First-principles data

According to r2SCAN meta-GGA, Ge_As at the perfect screw dislocation in gallium(III) arsenide [F4̄3m] (Burgers vector 1/2⟨110⟩, line along ⟨110⟩, core structure: glide set, reconstructed with a double period, one defect per 16.0 Å of line) (remark: this method missed its lab check in Si) has a dislocation binding energy for a Fermi level 0.14 eV above the valence band maximum, positive if attractive of 0.62 eV and a dislocation binding energy for a Fermi level 0.79 eV above the valence band maximum, positive if attractive of 0.51 eV.
According to HSE06 on r2SCAN geometries, O_i at the 90° Si-core Shockley partial in the basal plane of silicon carbide [P6₃mc] (4H polytype, Burgers vector 1/3⟨1-100⟩, line along ⟨11-20⟩, glide plane (0001), core structure: glide set, with the double-period reconstruction, one defect per 12.3 Å of line) (remark: the same calculation in r2SCAN missed its lab check in Si) has a binding energy to the dislocation in charge state 0 (positive = attractive) of 3.31 eV.
According to r2SCAN meta-GGA, Be interstitial at the Lomer dislocation in silicon [Fd3̄m] (Burgers vector 1/2⟨110⟩, line along ⟨110⟩, glide plane (001), core structure: 5/7 ring, one defect per 15.4 Å of line) (remark: this method missed its lab check; may be much too strong, as the cell's other dislocations add to the shear; the clean core has a lower form, which was corrected for; the crystal between the cell's cores is strongly sheared) has a dislocation binding energy for a Fermi level 0.21 eV above the valence band maximum, positive if attractive of 0.71 eV and a dislocation binding energy for a Fermi level 0.54 eV above the valence band maximum, positive if attractive of 1.04 eV.
According to r2SCAN meta-GGA, interstitial Na at the threading edge (a-type) dislocation in AlN [P63mc] (Burgers vector 1/3⟨11-20⟩, line along [0001], glide plane (1-100), core structure: 4 ring, one defect per 10.0 Å of line) (remark: this method missed its lab check in Si; the clean core has a lower form, which was corrected for; the core shifts or is rebuilt, so it depends on the defects' spacing) has a binding energy to the dislocation in charge state +1 (positive = attractive) of 3.45 eV and a binding energy to the dislocation in charge state -1 (positive = attractive) of 8.38 eV.
According to HSE06 on r2SCAN geometries, Mn_In at the In core of the perfect 60° dislocation in indium(III) phosphide [F4̄3m] (Burgers vector 1/2⟨110⟩, line along ⟨110⟩, glide plane (111), core structure: glide set, with a 5/7 ring and a single period, one defect per 16.7 Å of line) (remark: the same calculation in r2SCAN missed its lab check in Si) has a binding energy to the dislocation in charge state 0 (positive = attractive) of 0.51 eV.
According to r2SCAN on PBEsol geometries, Y substituting for W at a ⟨100⟩ edge dislocation in tungsten [Im3̄m] (⟨100⟩(011) slip system, dislocation line along ⟨011⟩, one defect every 8.9 Å along the dislocation) (remark: this method missed its lab check) has a defect–dislocation interaction energy, with attraction counted as positive of 3.20 eV.
At the RPBE on PBEsol geometries level, Ti substituting for Ta at a ⟨100⟩ edge dislocation in tantalum metal [Im3̄m] (⟨100⟩(011) slip system, dislocation line along ⟨011⟩, one defect every 9.3 Å along the dislocation) (remark: the same calculation in r2SCAN missed its lab check) shows a defect–dislocation interaction energy, with attraction counted as positive of 0.52 eV.
According to HSE06 on r2SCAN geometries, As replacing N at an edge-type threading dislocation with an a-type Burgers vector in gallium(III) nitride [P6₃mc] (Burgers vector 1/3⟨11-20⟩, line along [0001], glide plane (1-100), core structure: 8 ring, one defect per 10.4 Å of line) (remark: the same calculation in r2SCAN missed its lab check in Si; the clean core has a lower form, which was corrected for; the core shifts or is rebuilt, so it depends on the defects' spacing) has a binding energy to the dislocation in charge state 0 (positive = attractive) of 3.58 eV.
At the r2SCAN meta-GGA level, Ni on Ga's site at the P core of the 90° Shockley partial in GaP [F-43m] (Burgers vector 1/6⟨112⟩, line along ⟨110⟩, glide plane (111), core structure: glide set, with the double-period reconstruction, one defect per 15.4 Å of line) (remark: this method missed its lab check in Si; includes the potential of a charged line, which depends on the cell) shows a dislocation binding energy for a Fermi level 0.45 eV above the valence band maximum, positive if attractive of 0.99 eV and a dislocation binding energy for a Fermi level 1.15 eV above the valence band maximum, positive if attractive of 1.45 eV.
According to dielectric-dependent r2SCAN hybrid on r2SCAN geometries, gold replacing germanium at the Shockley partial of 90° character in germanium [Fd3̄m] (Burgers vector 1/6⟨112⟩, line along ⟨110⟩, glide plane (111), core structure: glide set, with the double-period reconstruction, one defect per 16.1 Å of line) (remark: the same calculation in r2SCAN missed its lab check in Si; an electronic state is unsure) has a binding energy to the dislocation in charge state -1 (positive = attractive) of 1.35 eV.
According to r2SCAN meta-GGA, Cd replacing Zn at an edge-type threading dislocation with an a-type Burgers vector in zinc(II) oxide [P6₃mc] (Burgers vector 1/3⟨11-20⟩, line along [0001], glide plane (1-100), core structure: 8 ring, one defect per 10.4 Å of line) (remark: this method missed its lab check in Si) has a dislocation binding energy for a Fermi level 0.18 eV above the valence band maximum, positive if attractive of 0.89 eV and a dislocation binding energy for a Fermi level 1.19 eV above the valence band maximum, positive if attractive of 0.89 eV.